DFT results

formula  space group  system  method  lowest zone-center optical phonon frequency (negative if imaginary) [cm^-1]
InGa$_3$TeSe$_3$  P3m1  -  r²SCAN+D3(BJ)-ATM  16.51
SnAsO$_3$  Fm$\bar{3}$m  -  SevenNet-l3i5 (machine-learned potential)  -228.7
RbYOTe  Pmm2  -  MACE-MPA-0 (machine-learned potential)  24.43
MgLaScO$_4$  I4mm  -  SevenNet-0 (machine-learned potential)  -223.0
CoPd$_2$Ni  P2/m  -  PET-OMat-S (machine-learned potential)  52.95
Cd$_3$Zn$_3$TeS$_2$Se$_3$  P31m  -  PET-OMat-S (machine-learned potential)  41.86
Cd3HgSTe3  P3m1  -  PET-OMat-S (machine-learned potential)  21.36
Cd$_3$GaN  Pm$\bar{3}$m  lattice parameters set to Zn$_3$GaN values  PET-OMAD-S (machine-learned potential)  -36.16
CuPt-ordered InGaSb$_2$  R3m  +1% [11$\bar{2}$0] uniaxial strain  PET-OMat-S (machine-learned potential)  30.24
InZrCN  P4/mmm  -  SevenNet-0 (machine-learned potential)  115.8
Au$_3$Ag$_2$Cu$_2$In$_2$  P3m1  -  MACE-MPA-0 (machine-learned potential)  32.24
KLaSn$_2$O$_6$  P4/mmm  -  SevenNet-0+D3(BJ) (machine-learned potential)  34.16